CoZrHfAs (P2_1/m); DFT-PBEsol; density of states within about 0.2 eV of the Fermi energy 0.745 states/eV per atom; isotropic shear modulus μ (Hill approximation) 81.94 GPa; Hill Young's modulus EH 209.8 GPa; Poisson's ratio (Hill) 0.280; vL (polycrystal) 5.198 km/s; transverse elastic wave velocity in the polycrystal 2.873 km/s
CuCdGaS3 (Cm), (010) surface, 3.8 Å film; HSE12s; IP 6.21 eV
Ag2La4O (I4/mmm); MACE-MPA-0 (machine-learned potential); average volume per atom 27.6 Å³/atom
SrPdAgSi2 (I-4m2); DFT (LDA); density of states within about 0.2 eV of the Fermi energy 0.442 states/eV per atom
Bi4Se7S (Cm); HSE06+D3; energy of mixing ΔE_mix (reference states: BiSe2 and BiS2, both in space group C2/m) 2.484 meV atom⁻¹
GeS2 (germanium(IV) sulfide) (P4_2/nmc), Ta replacing Ge, 1 of 8 replaced; HISS; theoretical HOMO-LUMO gap 0.000 eV
SnAg5 (Cmmm); DFT-HSE06; density of states within about 0.2 eV of the Fermi energy 0.234 states/eV per atom
ferroelectric orthorhombic hafnia, Br replacing O (3-fold site), 1 of 16 replaced; DFT-r2SCAN; theoretical largest energy gap near the Fermi level 3.407 eV; theoretical HOMO-LUMO gap 0.543 eV; vs measured: undoped HfO2 (phase not stated): band gap 5.5 eV (bulk)
rutile MgF2 (P42/mnm), (110) surface, 13.1 Å film; r2SCAN+D4; electron affinity χ 2.41 eV
La2YSb2 (P4/mbm), neutral C interstitial, 30-atom cell, from the pure elements; DFT-PBEsol; defect formation energy -0.26 eV
CrAs2 (chromium diarsenide) (Cmc2_1), (010) face, 22.7 Å thin film; DFT (LDA); electron work function 4.99 eV
VCr3InTe8 (R3m), neutral Cr on the Te site (next to 2 Cr and 1 V), pure-element reservoirs, 26-atom supercell; DFT-PBEsol; defect formation energy 3.96 eV